Q: What does DFT-PBEsol give for CuIn4AlS8 in P-42m?
A: The bulk modulus K is 36 GPa.

Task: estimate the DFT-PBEsol result for Cd2HgZnS4 in Pmm2.
Answer: wavenumber of the lowest-lying optical phonon at the Brillouin zone centre (negative if imaginary) 31.02 1/cm